silver gold mercury phosphide (AgAuHgP₂) in Cmcm, #63
functional: r2SCAN+rVV10
tensile modulus: 57 GPa